First-principles data

[Pd(C2H7NO)(H2O)2]2+ cation in aqueous media, square planar, singlet, ligand bound by 1 alcohol OH and 1 amine N, protonated at coordinated alcohol O; ligand, in any protonation state: ethanolamine / B3LYP-D4/C-PCM with no outer waters / bond length from Pd to the ligand's amine N: 2.014 Å / bond length from Pd to the ligand's alcohol OH: 2.047 Å / shortest bond length from Pd to water: 2.057 Å / longest bond length from Pd to water: 2.088 Å